DFT results

a bilayer of ZrSSe (Se-Zr-S from the bottom) on SnS2 in AbC BaC stacking, sites lettered from the bottom, anions in capitals, strained to a common lattice; optB86b-vdW (remark: not checked against measurements); VB edge position relative to E_vac on the upper side: -5.937 eV; conduction band edge with respect to the vacuum level above the slab: -5.464 eV
bilayer of GaSe-type GaInSe2 (Se-In-Ga-Se from the bottom) on GaSe-type GaInSe2 (Se-Ga-In-Se from the bottom) in AbbA BccB stacking, bottom-up stacking notation, uppercase anions; rev-vdW-DF2 with spin-orbit coupling (remark: not checked against measurements); valence band maximum with respect to the top-side vacuum level, at 0.19 of the Γ→K distance: -5.655 eV; fraction of the VBM state localized on layer 1 from the bottom: 50 %; fraction of the VBM state localized on layer 2 from the bottom: 50 %; E_CBM at Γ w.r.t. the vacuum above the top surface: -4.721 eV; layer 1 character of the conduction-band minimum (bottom layer = 1): 50 %; layer 2 character of the conduction-band minimum (bottom layer = 1): 50 %